Computed values

MACE-MPA-0 (machine-learned potential) gives ordered In$_{0.75}$Ga$_{0.25}$Sb (space group I$\bar{4}$2m) a C$_{44}$ of 28.31 GPa, a VRH Poisson's ratio of 0.302, an empirically predicted hardness H$_V$ of 2.970 GPa, a v$_L$ (polycrystal) of 3.571 km s⁻¹, an isotropic aggregate V$_S$ of 1.901 km s⁻¹ and a θ$_D$ from the mean sound velocity of 194.5 K.

rigid-ion Morse (force field) predicts that magnesium scandium zirconium oxide (MgSc$_2$ZrO$_6$) (space group R3) has a C$_{44}$ of 90.33 GPa, a VRH Poisson's ratio of 0.299, a v$_L$ (polycrystal) of 8.394 km s⁻¹, an isotropic aggregate V$_S$ of 4.497 km s⁻¹ and a θ$_D$ from the mean sound velocity of 656.0 K.

MACE-MPA-0 (machine-learned potential) gives SrRuCoAs2 (space group I-4m2) a C$_{44}$ of 25.69 GPa, a VRH Poisson's ratio of 0.313, a v$_L$ (polycrystal) of 4.243 km s⁻¹, an isotropic aggregate V$_S$ of 2.215 km s⁻¹ and a θ$_D$ from the mean sound velocity of 274.7 K.

SevenNet-0 (machine-learned potential) gives AuRhIn$_2$ intermetallic (space group P4/mmm) a C$_{44}$ of 17.54 GPa, a VRH Poisson's ratio of 0.453, a v$_L$ (polycrystal) of 3.302 km s⁻¹, an isotropic aggregate V$_S$ of 0.964 km s⁻¹ and a θ$_D$ from the mean sound velocity of 123.4 K.

MACE-MPA-0 (machine-learned potential) gives lithium indium telluride (LiInTe$_2$) (space group P$\bar{3}$m1) a C$_{44}$ of 10.65 GPa, a VRH Poisson's ratio of 0.333, a v$_L$ (polycrystal) of 2.863 km s⁻¹, an isotropic aggregate V$_S$ of 1.434 km s⁻¹ and a θ$_D$ from the mean sound velocity of 159.0 K.

PET-OMAD-S (machine-learned potential) predicts that ordered Sn$_{0.2}$Ge$_{0.1}$Si$_{0.7}$ (space group R3m) has a C$_{44}$ of 32.14 GPa, a VRH Poisson's ratio of 0.278, an empirically predicted hardness H$_V$ of 5.577 GPa, a v$_L$ (polycrystal) of 5.716 km s⁻¹, an isotropic aggregate V$_S$ of 3.169 km s⁻¹ and a θ$_D$ from the mean sound velocity of 370.2 K.

PET-OMAD-S (machine-learned potential) gives TaIrRhAl (space group I-4m2) a C$_{44}$ of 105.2 GPa, a VRH Poisson's ratio of 0.329, a v$_L$ (polycrystal) of 5.095 km s⁻¹, an isotropic aggregate V$_S$ of 2.572 km s⁻¹ and a θ$_D$ from the mean sound velocity of 350.7 K.

PET-OMat-S (machine-learned potential) predicts that Cd₃SSeTe (space group P3m1, no. 156) has a C$_{44}$ of 11.35 GPa, a VRH Poisson's ratio of 0.352, a v$_L$ (polycrystal) of 3.420 km s⁻¹, an isotropic aggregate V$_S$ of 1.633 km s⁻¹ and a θ$_D$ from the mean sound velocity of 174.7 K.

PET-OMat-S (machine-learned potential) predicts that SrMgAu$_2$ intermetallic (space group P4/mmm) has a C$_{44}$ of 19.50 GPa, a VRH Poisson's ratio of 0.345, a v$_L$ (polycrystal) of 2.931 km s⁻¹, an isotropic aggregate V$_S$ of 1.427 km s⁻¹ and a θ$_D$ from the mean sound velocity of 167.1 K.

MACE-MPA-0 (machine-learned potential) predicts that ordered CsK$_{0.5}$Rb$_{0.5}$Te (space group P$\bar{4}$m2) has a C$_{44}$ of 2.18 GPa, a VRH Poisson's ratio of 0.375, a v$_L$ (polycrystal) of 2.213 km s⁻¹, an isotropic aggregate V$_S$ of 0.989 km s⁻¹ and a θ$_D$ from the mean sound velocity of 87.70 K.

HISS predicts that BaSrZnAg intermetallic (space group F$\bar{4}$3m) has a C$_{44}$ of 14.15 GPa, a VRH Poisson's ratio of 0.255, a v$_L$ (polycrystal) of 2.856 km s⁻¹, an isotropic aggregate V$_S$ of 1.639 km s⁻¹ and a θ$_D$ from the mean sound velocity of 168.3 K.

r2SCAN meta-GGA gives ErAl$_2$ intermetallic (space group P6/mmm) a C$_{44}$ of 84.46 GPa, a maximum site-projected spin moment of 2.868 μB, a VRH Poisson's ratio of 0.153, a v$_L$ (polycrystal) of 5.264 km s⁻¹, an isotropic aggregate V$_S$ of 3.369 km s⁻¹ and a θ$_D$ from the mean sound velocity of 404.3 K. Experimentally, ErAl2 (Fd-3m) has an ordered moment of 8.8 μB (for Er, neutron diffraction).

PET-OMAD-S (machine-learned potential) predicts that MoRh$_6$Al intermetallic (space group P4/mmm) has a C$_{44}$ of 185.6 GPa, a VRH Poisson's ratio of 0.263, a v$_L$ (polycrystal) of 6.252 km s⁻¹, an isotropic aggregate V$_S$ of 3.545 km s⁻¹ and a θ$_D$ from the mean sound velocity of 491.7 K.

GGA-PBEsol predicts that HfAuCuIn intermetallic (space group F$\bar{4}$3m) has a C$_{44}$ of 66.36 GPa, a VRH Poisson's ratio of 0.383, a v$_L$ (polycrystal) of 3.809 km s⁻¹, an isotropic aggregate V$_S$ of 1.657 km s⁻¹ and a θ$_D$ from the mean sound velocity of 215.2 K.

GGA-PBEsol gives ordered Hg$_{0.4}$Zn$_{0.6}$Se$_{0.2}$Te$_{0.8}$ (space group R3m) a C$_{44}$ of 16.78 GPa, a VRH Poisson's ratio of 0.326, a v$_L$ (polycrystal) of 3.308 km s⁻¹, an isotropic aggregate V$_S$ of 1.680 km s⁻¹ and a θ$_D$ from the mean sound velocity of 181.7 K.

SevenNet-0 (machine-learned potential) gives indium tin telluride (In$_2$SnTe) (space group I$\bar{4}$2d) a C$_{44}$ of 11.47 GPa, a VRH Poisson's ratio of 0.378, a v$_L$ (polycrystal) of 3.081 km s⁻¹, an isotropic aggregate V$_S$ of 1.364 km s⁻¹ and a θ$_D$ from the mean sound velocity of 136.5 K.

HSE06 hybrid DFT predicts that HfPdZn$_2$ intermetallic (space group F$\bar{4}$3m) has a C$_{44}$ of 63.21 GPa and a VRH Poisson's ratio of 0.389.

SevenNet-0 (machine-learned potential) predicts that NaYIn2I6 (space group R3) has a C$_{44}$ of 4.96 GPa, a VRH Poisson's ratio of 0.348, a v$_L$ (polycrystal) of 2.104 km s⁻¹, an isotropic aggregate V$_S$ of 1.016 km s⁻¹ and a θ$_D$ from the mean sound velocity of 95.87 K.

MACE-MPA-0 (machine-learned potential) gives AgCu2Ga (space group P4/mmm) a C$_{44}$ of 62.21 GPa, a VRH Poisson's ratio of 0.398, a v$_L$ (polycrystal) of 4.023 km s⁻¹, an isotropic aggregate V$_S$ of 1.656 km s⁻¹ and a θ$_D$ from the mean sound velocity of 230.0 K.

SevenNet-0 (machine-learned potential) gives KHCl$_2$ (space group I4/mcm) a C$_{44}$ of 3.84 GPa, a VRH Poisson's ratio of 0.280, a v$_L$ (polycrystal) of 3.432 km s⁻¹, an isotropic aggregate V$_S$ of 1.899 km s⁻¹ and a θ$_D$ from the mean sound velocity of 217.9 K.

DFT-LDA gives Ga$_3$Tl$_3$S$_3$Te$_2$Se (space group P31m) a C$_{44}$ of 12.44 GPa and a VRH Poisson's ratio of 0.297.

MACE-MPA-0 (machine-learned potential) gives CoLi$_2$Sr$_2$O$_2$S$_2$ (space group I4/mmm) (remark: doubtful: it relaxed to a cell whose proportions differ from the given one's by over 8%) a C$_{44}$ of 39.50 GPa, a VRH Poisson's ratio of 0.239, a v$_L$ (polycrystal) of 5.680 km s⁻¹, an isotropic aggregate V$_S$ of 3.328 km s⁻¹ and a θ$_D$ from the mean sound velocity of 434.7 K.

PET-OMat-S+D3(BJ) (machine-learned potential) gives ordered AlAs$_{0.8}$Sb$_{0.2}$ (space group I$\bar{4}$m2) a C$_{44}$ of 47.59 GPa, a VRH Poisson's ratio of 0.274, an empirically predicted hardness H$_V$ of 5.515 GPa, a v$_L$ (polycrystal) of 5.515 km s⁻¹, an isotropic aggregate V$_S$ of 3.078 km s⁻¹ and a θ$_D$ from the mean sound velocity of 353.9 K.

PET-OMat-S (machine-learned potential) gives yttrium rhodium aluminum germanide (Y$_3$RhAl$_3$Ge$_2$) (space group P$\bar{6}$2m) a C$_{44}$ of 82.37 GPa, a VRH Poisson's ratio of 0.227, a v$_L$ (polycrystal) of 5.515 km s⁻¹, an isotropic aggregate V$_S$ of 3.276 km s⁻¹ and a θ$_D$ from the mean sound velocity of 398.7 K.

PET-OMat-S (machine-learned potential) gives Na$_2$Mg$_2$AsBi (space group P4mm) a C$_{44}$ of 13.08 GPa, a VRH Poisson's ratio of 0.261, a v$_L$ (polycrystal) of 3.470 km s⁻¹, an isotropic aggregate V$_S$ of 1.974 km s⁻¹ and a θ$_D$ from the mean sound velocity of 218.8 K.

SevenNet-0 (machine-learned potential) gives strontium lanthanum silver silicide (SrLaAg$_2$Si$_2$) (space group P$\bar{3}$m1) a C$_{44}$ of 21.25 GPa, a VRH Poisson's ratio of 0.334, a v$_L$ (polycrystal) of 3.710 km s⁻¹, an isotropic aggregate V$_S$ of 1.854 km s⁻¹ and a θ$_D$ from the mean sound velocity of 212.7 K.

PET-OMat-S+D3(BJ) (machine-learned potential) predicts that Hf2PtS4Se2 (space group P3m1) has a C$_{44}$ of 16.72 GPa and a VRH Poisson's ratio of 0.223.

PET-OMat-S (machine-learned potential) gives Hg$_3$Se$_2$Te (space group P3m1) a C$_{44}$ of 11.72 GPa, a VRH Poisson's ratio of 0.335, a v$_L$ (polycrystal) of 2.731 km s⁻¹, an isotropic aggregate V$_S$ of 1.360 km s⁻¹ and a θ$_D$ from the mean sound velocity of 141.8 K.

PET-OMat-S (machine-learned potential) predicts that LaCoGa$_3$ intermetallic (space group I4mm) has a C$_{44}$ of 32.93 GPa, a VRH Poisson's ratio of 0.320, a v$_L$ (polycrystal) of 4.080 km s⁻¹, an isotropic aggregate V$_S$ of 2.098 km s⁻¹ and a θ$_D$ from the mean sound velocity of 261.4 K.

PET-MAD-S 1.6 (machine-learned potential) gives PtAg$_5$ intermetallic (space group P$\bar{6}$2m) a C$_{44}$ of 28.72 GPa, a VRH Poisson's ratio of 0.358, a v$_L$ (polycrystal) of 3.560 km s⁻¹, an isotropic aggregate V$_S$ of 1.675 km s⁻¹ and a θ$_D$ from the mean sound velocity of 218.3 K.

HSE06 hybrid DFT gives MgIrAgAl intermetallic (space group F$\bar{4}$3m) a C$_{44}$ of 76.02 GPa, a VRH Poisson's ratio of 0.351, a v$_L$ (polycrystal) of 4.582 km s⁻¹, an isotropic aggregate V$_S$ of 2.196 km s⁻¹ and a θ$_D$ from the mean sound velocity of 296.8 K.

MACE-MPA-0 (machine-learned potential) predicts that Co$_4$Pt$_5$ intermetallic (space group I4/mmm) has a C$_{44}$ of 135.8 GPa, a VRH Poisson's ratio of 0.320, a v$_L$ (polycrystal) of 4.829 km s⁻¹, an isotropic aggregate V$_S$ of 2.485 km s⁻¹ and a θ$_D$ from the mean sound velocity of 344.9 K.